DFT results

Within WC, ZnPd2Fe(110) surface (#123) (thickness t = 5.9 Å) (remark: doubtful: it includes the strain energy of another functional's geometry) is found to have a surface formation energy of 2.01 J/m^2.